{"formula": "Si(100)(2×1)-F, one F atop each dimer atom", "case": "etch step (*Ge)2SiF2 + F2(g) → (*Ge)SiF3 + *GeF (F2 breaking the Si-Ge back bond; once the site has reacted with 1 F2; Ge in place of two of the site's Si neighbours), 1.18 nm² surface cell", "xc": "rev-vdW-DF2//r²SCAN+rVV10", "remark": "not checked against measurements", "initial-state adsorption energy E_ads (negative values indicate binding) [eV]": -0.10, "reaction energy from the separated reactants to the product [eV]": -6.82}
{"formula": "silanol-terminated alpha-cristobalite SiO2 (101) surface, 4.9 OH nm⁻², all single silanols", "case": "etch step (*NH)3SiF + CH3F(g) → (*NH)2SiF2 + *NH(CH3) (CH3F breaking the Si-N back bond; NH in place of three of the site's O neighbours), 1.63 nm² surface cell", "xc": "rev-vdW-DF2//r²SCAN+rVV10", "remark": "not checked against measurements", "initial-state adsorption energy E_ads (negative values indicate binding) [eV]": -0.33, "reaction energy from the separated reactants to the product [eV]": -0.41}